crystal & symmetry & system & method & remark & result \\
\hline
luzonite Ga3AlAs4 & - & neutral Ga vacancy, Ga-rich & r2SCAN & - & E_form 3.96 eV \\
cubic scandium(III) oxide & Ia-3, #206 & F incorporated on the O sublattice neighboring N incorporated on the O sublattice & r2SCAN & the host may rearrange around F_O–N_O(+5) & binding energy Eb (F_O[+1] + N_O[+4] → (F_O–N_O)[+5], > 0 is attractive) -1.00 eV \\
SrMoxFe1−xO3 (x = 0.75) & P4/mmm, #123 & chemically disordered alloy & r2SCAN+U & - & ΔH_mix -77.5 meV per atom; interaction parameter Ω -2.067 eV per shared site; mass density 5.84 g/cm3; relative volume deviation from Vegard's law 0.8 % \\
K2AgSb3O9 & Pn-3, #201 & Si incorporated on the Sb sublattice, in the growth that favours it most & r2SCAN with HSE06 band edges & further charges may be stable & formation energy at the VBM for charge state 0 3.24 eV; formation energy at the VBM for charge state -1 4.84 eV \\
tricalcium tungstate & R-3, #148 & Sm incorporated on the Ca sublattice & r2SCAN with HSE06 band edges & further charges may be stable & number of unpaired spins in the +1 charge state (4f electrons not counted) 0.00; number of unpaired spins in the 0 charge state (4f electrons not counted) 1 \\
Ba2SrO3 & Immm, #71 & Ba antisite on the Sr site & r2SCAN with HSE06 band edges & - & N_unpaired (q = +1) 1; N_unpaired (q = 0) 0.00 \\
m-zirconium oxide & - & La incorporated on the Zr sublattice neighboring Sr incorporated on the Zr sublattice & HSE06 & - & total spin moment for q = -3 0 μB \\
Pb2Ti3O8(31-1) & C2/m, #12 & O-terminated, with O and Ti beneath, from the bulk band edges & HSE06 & - & IP 6.12 eV \\
FeN & F-43m & (111) surface, ending in Fe over N, from the bulk band edges & r2SCAN & - & electron affinity χ 4.29 eV \\
CuMg4O5 & C2/m & (010) surface, ending in CuMg4O5 over CuMg4O5 & r2SCAN & - & outward displacement of the outermost O atoms relative to the slab centre 0.04 Å; outward displacement of the outermost Mg atoms relative to the slab centre -0.02 Å; outward displacement of the outermost Cu atoms relative to the slab centre 0.10 Å \\
SrBe3O4 & P-62c, #190 & Ga incorporated on the Be sublattice, site 4f at 1/3 2/3 0.57 & r2SCAN with HSE06 band edges & - & charge-state transition level (+1/-1) referenced to the VBM 4.40 eV; charge-state transition level (+1/-1) under the CBM 1.32 eV \\
ZnInGaSe4(001) & I-4, #82 & terminated by a half layer of In, with 2 Se beneath, from the bulk band edges & HSE06 & - & electron affinity χ 3.79 eV \\
TlGaI4(001) & P21/c, #14 & I-terminated, with I beneath & r2SCAN+rVV10 & - & azimuthally averaged tensile surface stress 0.1 N/m \\
MgGeS3 & P21/c, #14 & - & r2SCAN+rVV10 & - & calculated lowest direct bandgap 2.80 eV \\
SrPt3Al2(11-21) & P6/mmm, #191 & terminated by a half layer of Pt, with SrPt2Al2 beneath & r2SCAN & - & azimuthally averaged tensile surface stress 1.5 N/m \\
zinc silicate phase II & - & H interstitial, in the growth that favours it most & r2SCAN with HSE06 band edges & - & formation energy (EF = Eg/2) 0.45 eV \\
alpha-quartz SiO2 & P3221 & interstitial Pt & r2SCAN with HSE06 band edges & further charges may be stable & charge-state transition level (+2/+1) referenced to the VBM 1.70 eV; charge-state transition level (+2/+1) under the CBM 6.08 eV; charge-state transition level (+1/0) referenced to the VBM 3.49 eV; charge-state transition level (+1/0) under the CBM 4.29 eV; charge-state transition level (0/-2) referenced to the VBM 6.11 eV; charge-state transition level (0/-2) under the CBM 1.67 eV \\
(InxGa1−x)2O3 (x = 0.75) & R-3c, #167 & chemically disordered alloy & HSE06 & - & calculated band-gap energy 2.93 eV \\
zinc cyanamide & I-42d, #122 & N vacancy & r2SCAN with HSE06 band edges & - & N_unpaired (q = +1) 0.00; N_unpaired (q = 0) 1; N_unpaired (q = -1) 0.00; N_unpaired (q = -2) 1 \\
LiGaW2O8 & P2/c & F on O's site, site 4g at 0.37 0.38 0.43 & r2SCAN with HSE06 band edges & - & charge-state transition level (+1/0) referenced to the VBM 3.69 eV; charge-state transition level (+1/0) under the CBM 0.99 eV \\
HfI4 & C2/c & interstitial Hf & HSE06 & - & charge-state transition level (+4/+3) referenced to the VBM 0.39 eV; charge-state transition level (+4/+3) under the CBM 2.48 eV; charge-state transition level (+3/+2) referenced to the VBM 0.87 eV; charge-state transition level (+3/+2) under the CBM 1.99 eV; charge-state transition level (+2/+1) referenced to the VBM 1.56 eV; charge-state transition level (+2/+1) under the CBM 1.31 eV \\
AgIn3P2Te2 & P-4m2, #115 & Sn incorporated on the In sublattice, site 1d at 0 0 0.5, in the growth that favours it most & r2SCAN+rVV10 with HSE06 band edges & further charges may be stable & formation energy at the VBM for charge state +1 0.10 eV \\
LaAsO4 & I41/a & O vacancy & r2SCAN with HSE06 band edges & further charges may be stable & charge-state transition level (+2/0) referenced to the VBM 2.46 eV; charge-state transition level (+2/0) under the CBM 3.81 eV \\
NbFeSb & F-43m & Nb and Sb on each other's sites, charge: 0 & r2SCAN & - & site-exchange energy for two neighboring atoms 3.67 eV \\
Ca3La3(BO3)5 & P63mc & neutral Ca vacancy, Ca-rich & r2SCAN & - & ΔEf without atomic relaxation 11.02 eV \\
Mg3NF3 & Pm-3m, #221 & interchange of one F atom and one N atom, charge: 0 & r2SCAN & - & site-exchange energy for two neighboring atoms 4.32 eV \\
CaNiVO(PO4)2(100) & Pnma, #62 & terminated by a half layer of O, with P, Ca, O, O, a half layer of O and V beneath & r2SCAN+U & - & calculated band gap at the surface 0.88 eV \\
Ca2Bi2Se5 & P-3m1, #164 & Se antisite on the Bi site & HSE06 & further charges may be stable & charge-state transition level (+1/-1) referenced to the VBM 0.66 eV; charge-state transition level (+1/-1) under the CBM 0.78 eV \\
chalcopyrite cadmium tin arsenide & - & Ho incorporated on the Cd sublattice & HSE06 & 4f levels left out & charge-state transition level (+1/0) referenced to the VBM 0.28 eV; charge-state transition level (+1/0) under the CBM 0.00 eV \\
digold trioxide & Fdd2, #43 & Nd incorporated on the Au sublattice, in equilibrium with the phases into which the crystal would decompose & r2SCAN with HSE06 band edges & - & formation energy (EF = Eg/2) 1.44 eV \\
monoclinic gallia & - & Al incorporated on the Ga sublattice neighboring Hf incorporated on the Ga sublattice & HSE06 & - & binding energy Eb (Al_Ga[0] + Hf_Ga[+1] → (Al_Ga–Hf_Ga)[+1], > 0 is attractive) 0.03 eV \\
γ-C2S & - & Al incorporated on the Si sublattice, in the growth that favours it most & r2SCAN with HSE06 band edges & further charges may be stable & formation energy at the VBM for charge state +1 1.46 eV; formation energy at the VBM for charge state 0 1.10 eV; formation energy at the VBM for charge state -1 2.97 eV \\